Calculated properties

According to r2SCAN with half a core hole, an O atom (neighbours Ga at 1.83 Å (which has 4 O), Zn at 1.94 Å (4 O), Zn at 2.01 Å (5 O); 1.5 Å from the defect) at an O vacancy (charge +2; the missing O was bonded to 4 Zn; nearest metals Zn at 1.8 Å, Zn at 2.1 Å, Zn at 2.4 Å, Zn at 2.5 Å and Ga at 3.0 Å) in amorphous ternary oxide containing gallium and zinc in a mole ratio of 1 to 1 (remark: such values missed their lab check; a learned potential made the glass) has a shift in the O K-edge absorption threshold with respect to the same atom without the defect of 0.00 eV and an O K-edge XAS centroid shift vs. the same atom in the defect-free structure of 0.26 eV.
According to LAK with a full core hole on r2SCAN geometries, an O atom (neighbours Ga at 1.84 Å (which has 4 O), Zn at 1.87 Å (3 O), Zn at 1.91 Å (4 O); 3.33 Å from the defect) at an O vacancy (charge 0; the missing O was bonded to 2 In and 1 Zn; nearest metals In at 1.9 Å, Zn at 2.3 Å, Zn at 2.6 Å, In at 2.7 Å and Zn at 3.2 Å) in In-Ga-Zn oxide (amorphous, 2:1:2 metal atomic ratio) (remark: such values missed their lab check; a learned potential made the glass; it may ionize in a larger cell) has a shift in the O K-edge absorption threshold with respect to the same atom without the defect of 0.01 eV and an O K-edge XAS centroid shift vs. the same atom in the defect-free structure of 0.32 eV.
At the LAK with a full core hole on r2SCAN geometries level, an O atom (neighbours Ga at 1.83 Å (which has 3 O), Ga at 1.88 Å (4 O), Zn at 2.01 Å (4 O); 1.74 Å from the defect) at an O vacancy (charge 0; the missing O was bonded to 1 In, 1 Ga and 1 Zn; nearest metals Zn at 2.1 Å, In at 2.3 Å, Ga at 2.5 Å, Ga at 2.6 Å and Zn at 3.2 Å) in In-Ga-Zn oxide (amorphous, 3:2:1 metal atomic ratio) (remark: such values missed their lab check; a learned potential made the glass) shows a shift in the O K-edge absorption threshold with respect to the same atom without the defect of -0.54 eV and an O K-edge XAS centroid shift vs. the same atom in the defect-free structure of 0.90 eV.